{"formula": "Ba₂Mg₆In", "sg": "C2/m, monoclinic", "xc": "DFT-r2SCAN", "minimum Mg–In interatomic distance [angstrom]": 2.90, "dNN(Mg–Mg) [angstrom]": 2.97, "minimum Ba–Mg interatomic distance [angstrom]": 3.65}
{"formula": "LiCa₂IrO₆", "sg": "P2₁/c, monoclinic", "xc": "DFT-r2SCAN", "minimum Ir–O interatomic distance [angstrom]": 1.89, "minimum Li–O interatomic distance [angstrom]": 2.03, "minimum Ca–O interatomic distance [angstrom]": 2.33}
{"formula": "Zr3Pd4P4", "sg": "Immm", "xc": "DFT-r2SCAN", "minimum Pd–P interatomic distance [angstrom]": 2.36, "minimum Zr–P interatomic distance [angstrom]": 2.69}
{"formula": "SrGaPuO5", "sg": "C2/c", "xc": "DFT-r2SCAN", "minimum Ga–O interatomic distance [angstrom]": 1.85, "minimum Pu–O interatomic distance [angstrom]": 2.09, "minimum Sr–O interatomic distance [angstrom]": 2.45}
{"formula": "RhBi3Te", "sg": "P21/m", "xc": "r2SCAN+rVV10", "minimum Rh–Bi interatomic distance [angstrom]": 2.74, "minimum Bi–Te interatomic distance [angstrom]": 3.06}
{"formula": "SrLaSi2", "sg": "Amm2", "xc": "DFT-r2SCAN", "dNN(Si–Si) [angstrom]": 2.49, "minimum La–Si interatomic distance [angstrom]": 3.18, "minimum Sr–Si interatomic distance [angstrom]": 3.21}
{"formula": "K₂PdTeSe", "sg": "Imm2, orthorhombic", "xc": "r2SCAN+rVV10", "minimum Pd–Se interatomic distance [angstrom]": 2.52, "minimum Pd–Te interatomic distance [angstrom]": 2.63, "minimum K–Se interatomic distance [angstrom]": 3.39}
{"formula": "Ca₃LaRh₈", "sg": "R3m, rhombohedral", "xc": "DFT-r2SCAN", "dNN(Rh–Rh) [angstrom]": 2.66, "minimum Ca–Rh interatomic distance [angstrom]": 3.07, "minimum La–Rh interatomic distance [angstrom]": 3.13}